DFT results

hexagonal yttrium niobium selenide (YNbSe₄) (P6̄m2); TPSS (remark: doubtful: it includes the strain energy of another functional's geometry); ΔHf -0.94 eV atom⁻¹
tetragonal lutetium tantalum oxide (LuTaO₄) (P4̄m2); GGA-PBE; ΔHf -3.03 eV atom⁻¹
orthorhombic In₃PAs₂ (Imm2); GGA-PBE; ΔHf -0.25 eV atom⁻¹
orthorhombic niobium tungsten oxide (NbWO₄) (Pmn2₁); GGA-PBEsol; ΔHf -2.26 eV atom⁻¹